{"formula": "Co₄IrNiAl₆", "sg": "P4mm", "xc": "r2SCAN", "remark": "doubtful", "calculated bandgap [eV]": 0.00}
{"formula": "AuVF₆", "sg": "R3̄", "case": "+3% uniaxial strain along [0001], other dimensions held", "xc": "PBEsol+U", "calculated bandgap [eV]": 0.81}
{"formula": "C₁₄H₁₄Cl₂N₂OZn", "sg": "P1̄", "xc": "HSE06+D3", "calculated bandgap [eV]": 2.83}
{"formula": "SnPtS4", "sg": "C2/m", "case": "on the lattice of SnPtSe4", "xc": "SCAN+rVV10", "calculated bandgap [eV]": 1.50}
{"formula": "C17H22B10", "sg": "P-1", "case": "at 1 GPa", "xc": "DD-RSH-CAM", "calculated bandgap [eV]": 3.54}
{"formula": "CdGa₂AsPO₇", "sg": "R3", "xc": "HSE06", "calculated bandgap [eV]": 3.82}
{"formula": "BaCaSeTe", "sg": "R3m", "xc": "r2SCANh", "calculated bandgap [eV]": 2.46}
{"formula": "HgCd₃Se₃Te", "sg": "P3m1", "case": "on the lattice of HgZn3Se3Te", "xc": "HSE06", "calculated bandgap [eV]": 0.65}